{"compound": "SiH4 adsorbed on amorphous HfO2 with 6.7 F per nm²", "system": "coverage 0.84 per nm², intact", "method": "RPA+rSE@PBEsol//r2SCAN+rVV10", "remark": "not checked against measurements; one small patch, and a learned potential made the glass; the surface is metastable, as it has a lower form", "Ead (negative values indicate attraction to the surface) [eV]": -0.49}
{"compound": "H2S adsorbed on bare β-Si3N4(0001)", "system": "coverage 0.67 per nm², intact", "method": "RPBE-D3//r2SCAN+rVV10", "remark": "not checked against measurements; the surface is metastable, as it has a lower form; at best metastable, as a reacted form is lower in r2SCAN+rVV10", "Ead (negative values indicate attraction to the surface) [eV]": -1.34}
{"compound": "Ti(CH3)2Cp2 adsorbed on Si-terminated C54-TiSi2(111) precovered with 8.8 Si per nm²", "system": "1.82 nm² cell", "method": "optB88-vdW//rev-vdW-DF2", "remark": "the same calculation in rev-vdW-DF2 missed its lab check on clean surfaces; a pose with a barely broken bond is lower; an adsorbed state may be short-lived; the search may have missed a lower arrangement of the layer", "adsorption energy, with more negative values meaning stronger binding [eV]": -0.83, "adsorption energy relative to that on the clean surface (positive = destabilized) [eV]": -0.03}
{"compound": "pyrrole adsorbed on dried amorphous SiO2, with strained, exposed Si and 1.4 free OH per nm²", "system": "coverage 0.69 per nm², intact", "method": "r2SCAN+rVV10", "remark": "this method missed its lab check; one small patch, and a learned potential made the glass; the surface is metastable, as it has a lower form", "Ead (negative values indicate attraction to the surface) [eV]": -0.89}
{"compound": "HF on F/H-terminated GaN(10-10) (one F atop every surface Ga, one H atop every surface N)", "system": "coverage 1.01 per nm², intact", "method": "rev-vdW-DF2//r2SCAN+rVV10", "remark": "not checked against measurements", "Ead (negative values indicate attraction to the surface) [eV]": -0.50}
{"compound": "CH3OH on Ru(0001) with 11.8 preadsorbed O atoms per nm²", "system": "1.02 nm² cell", "method": "optB88-vdW//rev-vdW-DF2", "remark": "the same calculation in rev-vdW-DF2 missed its lab check on clean surfaces", "adsorption energy, with more negative values meaning stronger binding [eV]": -0.81, "adsorption energy relative to that on the clean surface (positive = destabilized) [eV]": -0.03}
{"compound": "SiH4 adsorbed on Si0.5Ge0.5(100), with OH on each dimer's Si and H on its Ge, on alternate sides of the row", "system": "coverage 0.82 per nm², intact", "method": "r2SCAN+rVV10", "remark": "not checked against measurements; one random arrangement of the alloy", "Ead (negative values indicate attraction to the surface) [eV]": -0.29}
{"compound": "HfBr4/a-Si2N2O (surface groups per nm²: 1.7 NH2, 3.4 OH, 3.4 NH)", "system": "coverage 0.85 per nm², intact", "method": "r2SCAN+rVV10", "remark": "not checked against measurements; one small patch, and a learned potential made the glass; the surface is metastable, as it has a lower form", "Ead (negative values indicate attraction to the surface) [eV]": -1.73}